MoSi2 (I4/mmm), Cu migration by the interstitial mechanism / optB86b-vdW on r2SCAN geometries (remark: not checked against measurements) / migration barrier (within the (001) plane): 3.14 eV / upper bound on the migration barrier (in all three dimensions): 3.54 eV
indium gallium zinc oxide InGaZnO$_4$ (P2/m), (Si$_\text{Ga}$ + O$_\text{i}$) complex, Ga and Zn ordered in rows, charge +1, on the O site with 1 Ga at 1.94 Å and 3 In at 2.21 to 2.23 Å, atom: O with 1 O at 1.44 Å, 1 Si at 1.76 Å and 1 In at 2.26 Å, part of the defect / r²SCAN / Bader charge of O (ground state): -0.83 e
monoclinic HfO$_2$(-111) bearing 2.3 terminal and 2.3 bridging OH groups per nm², after uptake of 6.1 HCl per nm², in-plane supercell area: 1.31 nm2 / RPBE//r2SCAN+rVV10 / shift of the vacuum level from the unmodified surface (against the potential deep in the slab): 1.30 eV
diamond-cubic Ge (Fd-3m), vacancy of Ge, net spin 1 μB at charge -1 and 2 μB at charge -2, in a metastable form at charge -1 / DD-r2SCAN (remark: the spin is unsure; depends on the cell's size; the carrier changes its orbital on the way; such barriers missed their lab check, and real ones can be far lower) / Marcus capture barrier (electron capture at charge -1): 0.81 eV / Marcus capture barrier (hole capture at charge -2): 0.68 eV
the gas-phase dissociative electron attachment e⁻ + SiFClBr → SiClBr + F⁻ / PBE0-D3(BJ)//ωB97X-D3(BJ) (remark: not checked against measurements) / thermochemical threshold energy at 0 K: 1.41 eV
a-Si$_3$N$_4$ with 4.3 NH$_2$/nm² and 4.3 NH/nm², reaction N-H* + Hf(OiPr)4 → N-Hf(OiPr)3* + iPrOH (Hf(OiPr)4 = tetraisopropoxohafnium) at a full inhibitor layer of acetic acid (bound by AcOH + NH2* → C2H3O2* + NH3; 4.3 per nm²), 1.16 nm² periodic slab model / r2SCAN+rVV10 (remark: one patch of a glass that a learned potential made; the slab has a lower form) / Bader charge of the reacting N atom at the transition state: -2.18 e / Bader charge of the reacting H atom at the transition state: 0.57 e / Bader charge of the reacting Hf atom at the transition state: 2.63 e / Bader charge of the reacting O atom at the transition state: -1.22 e
wurtzite-structure AlN containing 8.33 at.% magnesium and 4.17 at.% tantalum relative to total cations, fully relaxed Al$_{42}$Mg$_4$Ta$_2$N$_{48}$ supercell, one special quasi-random structure / r²SCAN (remark: the same calculation in HSE06 missed its lab check) / calculated band gap (counting any defect levels): 3.37 eV
gaseous SiF(OH)2, name: fluorodihydroxosilicon / ωB97M-V without VV10//ωB97X-D3(BJ) / dipole moment: 2.54 D
4H-SiC (P63mc), Si on C's site next to interstitial O, 4H polytype, charge +2, on the C site with 4 Si at 1.88 to 1.90 Å, atom: O with 3 Si at 1.71 to 1.73 Å, part of the defect / PBEsol ΔSCF on r2SCAN geometries (remark: such values missed their lab check) / core-level O 1s binding-energy shift (relative to O on C's site at charge +2): -0.71 eV
amorphous 1:2:1 indium-gallium-zinc oxide, Ga atom (bonded to 4 O; 3.89 Å from the defect) at an O vacancy (charge 0; the missing O was bonded to 2 Ga and 1 Zn; nearest metals Zn at 1.6 Å, Ga at 1.6 Å, Ga at 1.6 Å, Ga at 3.1 Å and Ga at 3.3 Å) / r²SCAN (remark: such values missed their lab check; a learned potential made the glass; the sign means little, as η is near 1) / quadrupole coupling C_Q of ⁷¹Ga: 12.3 MHz / field-gradient asymmetry η: 0.97
oxygen atom in an interstitial hole at the Σ5 (310)[001] symmetric tilt coincidence-site-lattice boundary in CsCl-structure RuAl, preferred interstitial site, areal solute density 1/0.84 nm⁻² / r²SCAN (remark: not checked against measurements) / segregation energy from an interstitial site in bulk RuAl (negative if bound): -1.70 eV
amorphous SiO2 with 4.1 OH per nm², reaction OH* + BuPO3H2 → O2P(OH)Bu* + H2O (BuPO3H2 = butylphosphonic acid), 1.45 nm² cell, gas at 10 Pa / transition-state theory on r2SCAN+rVV10 (remark: this method missed its lab check on sticking probabilities; one patch of a glass that a learned potential made; the slab has a lower form) / log10 of the net rate per site in s⁻¹, ignoring competing reactions (150 °C): 0.5 / log10 of the net rate per site in s⁻¹, ignoring competing reactions (250 °C): 1.2 / log10 of the net rate per site in s⁻¹, ignoring competing reactions (350 °C): 0.3 / log10 of the net rate per site in s⁻¹, ignoring competing reactions (450 °C): -0.4